First-principles data

We ran rev-vdW-DF2 on a neutral V_Sb center in BiSbSeTe2 (P-1) (30-atom cell) (remark: doubtful) and found that its net magnetic moment of the simulation cell (spin only) is 0.146 μ_B and its largest local magnetic moment (spin contribution) is 0.042 μ_B.

We ran PBE on a neutral V_Sc center in YScInN3 (Cmmm) (24-atom cell) (remark: doubtful: the moment doesn't fit the electron count, so bands are partly filled on this k-mesh) and found that its net magnetic moment of the simulation cell (spin only) is 1.674 μ_B and its largest local magnetic moment (spin contribution) is 0.183 μ_B.

We ran r2SCAN on C substituting for N (next to 3 Si) in Ge3Si3N8 (R3) (1 in 16) and found that its net magnetic moment of the simulation cell (spin only) is 1 μ_B and its largest local magnetic moment (spin contribution) is 0.381 μ_B.

When a neutral V_Mg center in ordered Mg2Sn0.5Si0.5O4 (F-43m) (28-atom cell) is calculated with r2SCAN, the net magnetic moment of the simulation cell (spin only) is 2 μ_B and the largest local magnetic moment (spin contribution) is 0.455 μ_B.

When a neutral V_Rb center in ordered Cs0.25Rb0.75H (Pm-3m) (32-atom cell) is calculated with PBEsol (remark: doubtful: the moment doesn't fit the electron count, so bands are partly filled on this k-mesh), the net magnetic moment of the simulation cell (spin only) is 0.713 μ_B and the largest local magnetic moment (spin contribution) is 0.093 μ_B.

We ran r2SCAN on a Mo_V center in CaV2O6 (C2/m) (16.7% Mo) and found that its net magnetic moment of the simulation cell (spin only) is 1 μ_B and its largest local magnetic moment (spin contribution) is 0.438 μ_B.

We ran PBEsol on Si substituting for As in In2AlP2As (P3m1) (1 in 4) (remark: doubtful: the moment doesn't fit the electron count, so bands are partly filled on this k-mesh) and found that its net magnetic moment of the simulation cell (spin only) is 0.554 μ_B and its largest local magnetic moment (spin contribution) is 0.073 μ_B.

When an Al_Ge center (site 5 of 5) in ordered Si0.5Ge2.5N4 (Pm) (1 in 10) is calculated with PBEsol (remark: doubtful: the moment doesn't fit the electron count, so bands are partly filled on this k-mesh), the net magnetic moment of the simulation cell (spin only) is 0.777 μ_B and the largest local magnetic moment (spin contribution) is 0.158 μ_B.